Computed values

When MoP4O12 (P-1) is calculated with r2SCAN+U, the second-order elastic constant C24 is -16.8 GPa, the second-order elastic constant C25 is 9.1 GPa, the second-order elastic constant C26 is -2.4 GPa, the second-order elastic constant C34 is -6.7 GPa, the second-order elastic constant C35 is 1.2 GPa and the second-order elastic constant C36 is 0.2 GPa.